{"compound": "PbTiTeO6", "space_group": "P312", "method": "DD-PBE0", "computed energy band gap [eV]": 3.2}
{"compound": "MgAg2SnSe4", "space_group": "I-42m", "system": "+1% biaxial strain in the (100) plane, other dimensions held", "method": "r2SCAN meta-GGA", "total energy per atom referenced to zero strain [meV/atom]": 1.739, "average in-plane stress (tensile positive) [GPa]": 0.993}
{"compound": "TlAu₂Sb", "space_group": "Pm", "method": "r2SCAN meta-GGA", "computed energy band gap [eV]": 0.0}
{"compound": "B3P2Sb", "space_group": "Imm2", "system": "+2.4% uniaxial strain along [100]", "method": "HSE06 hybrid DFT", "computed min. direct gap [eV]": 1.503}
{"compound": "SnBrI₃", "space_group": "P2₁", "method": "HSE06+D3(BJ)", "remark": "doubtful", "effective mass of electrons [m_0]": 0.93}
{"compound": "BaSr₂CaTa₂O₉", "space_group": "P3̄m1", "method": "DFT (PBEsol)", "effective mass of electrons [m_0]": 0.60}
{"compound": "Pb₂AlTaO₆", "space_group": "P4/mmm", "method": "DFT-LDA", "computed min. direct gap [eV]": 1.445}
{"compound": "α-PbO", "space_group": "P4/nmm", "system": "+3% biaxial strain in the (110) plane", "method": "optB88-vdW", "lowest q = 0 optical phonon frequency ν_opt (minus sign if imaginary) [1/cm]": 76.23}
{"compound": "Ba₄BiP₃O₁₀", "space_group": "P1", "method": "DFT (PBEsol)", "static dielectric constant": 19}
{"compound": "BaTiN₂", "space_group": "I4̄2d", "method": "PET-OMat-S (machine-learned potential)", "formation energy [eV per atom]": -1.3}
{"compound": "Zr₅TiN₆", "space_group": "P3̄m1", "method": "rMS-RPBEl", "formation energy [eV per atom]": -1.6}
{"compound": "chalcopyrite-type ZnSnP₂", "system": "+1.6% uniaxial strain along [001]", "method": "HSE06 hybrid DFT", "remark": "without LO-TO splitting", "highest Γ-point phonon frequency [1/cm]": 358}
{"compound": "Mg₂PdAl", "space_group": "P6₃/mmc", "method": "r²SCAN+SOC", "remark": "doubtful: it includes the strain energy of another functional's geometry", "formation energy [eV per atom]": -0.5}
{"compound": "Sn₂Ge₃Si₃", "space_group": "Cmm2", "method": "r2SCAN meta-GGA", "polycrystalline transverse sound velocity [km s⁻¹]": 3.245, "elastic Debye temperature θ_D [K]": 368.0}
{"compound": "Ag₄HF₃", "space_group": "Pm3̄m", "method": "SCAN", "computed min. direct gap [eV]": 1.028}
{"compound": "Hf₂AlC", "space_group": "R3̄m", "method": "HSE06 hybrid DFT", "volume [Å^3/atom]": 17}